Computed values

| formula | space group | method | remark | mixing enthalpy with respect to P213 RuGe and P213 MoGe [meV/atom] |
|---|---|---|---|---|
| MoRuGe$_{2}$ | P2$_{1}$, #4 | LDA (VWN) | doubtful: it includes the strain energy of another functional's geometry | 15.96 |